First-principles data

We ran HSE06 on r2SCAN geometries on an O atom (bonded to 1 In, 1 Ga and 1 Zn; 2.78 Å from the defect) at interstitial H (charge +1; as a hydroxyl; nearest metals Zn at 2.5 Å, Zn at 2.5 Å, In at 2.6 Å, Zn at 2.7 Å and Ga at 3.1 Å) in amorphous InGaZnO$_{4}$ (a-InGaZnO$_{4}$) (remark: such values missed their lab check; a learned potential made the glass; includes a lasting rearrangement of the glass) and found that its quadrupole coupling C_Q of ¹⁷O is 4.98 MHz.